Computed values

[BEEF-vdW] TaRu6Al5 (C2/m), Au substituting for Ru (next to 7 Al, 6 Ru and 1 Ta), 1 in 18: density of states within about 0.4 eV of the Fermi level = 0.553 states/eV per atom